First-principles data

Task: estimate the PET-OMat-S (machine-learned potential) result for ZnMgTi2Sc4N2 (I4/mmm, no. 139) (remark: doubtful: the cell and its end members may not have kept one structure).
Answer: energy of mixing from Sc2TiZnN and Sc2TiMgN in the P4/mmm structure 9.446 meV/atom